## V_O in an a-Al₂O₃ stack with W(110) electrodes on both sides and 6.2 excess O/nm², 3.8 Å from the electrode's outer plane at interface 1, in the amorphous Al2O3, at a site bonded to 3 Al, 8.8×10¹³ per cm²
r²SCAN results
remark: one site in one model; only metastable here; includes a wider rearrangement of the stack; not checked against measurements
defect formation energy at the electrode Fermi level, referenced to O₂ molecules: 6.78 eV
scavenging energy for moving this site's O to an interstitial site inside the electrode (negative = favourable): 7.15 eV
ΔE for O transfer from this site to the nearest interface (negative = exothermic): 2.37 eV

## C on O's site in a stack of amorphous HfO₂ between TiN(001) electrodes with 5.2 more O per nm², in the electrode's outer plane at interface 1, at a site bonded to 1 Hf + 1 Ti, 8.6×10¹³ per cm²
HSE06 results
remark: one site in one model; the defect moves or rebonds away from this site; includes a wider rearrangement of the stack; not checked against measurements
E_form at the electrode E_F vs. graphite and molecular O₂: 5.60 eV

## O interstitial in a TiN(001)/amorphous SiO₂/TiN(001) stack with 1.7 additional O per nm², 2.2 Å inside the electrode from interface 1, 8.6×10¹³ per cm²
r²SCAN results
remark: one site in one model; the defect moves or rebonds away from this site; not checked against measurements
defect formation energy at the electrode Fermi level, referenced to O₂ molecules: -1.89 eV

## O vacancy in an Mo(110)–m-HfO₂(010)–Mo(110) sandwich containing 5.6 surplus O atoms per nm², 7.3 Å from the electrode's outer plane at interface 1, in the monoclinic HfO2, at a site bonded to 3 Hf, 9.4×10¹³ per cm²
LAK results
remark: one site in one model; not checked against measurements
defect formation energy at the electrode Fermi level, referenced to O₂ molecules: 6.71 eV
scavenging energy for moving this site's O to an interstitial site inside the electrode (negative = favourable): 6.05 eV
ΔE for O transfer from this site to the nearest interface (negative = exothermic): 2.90 eV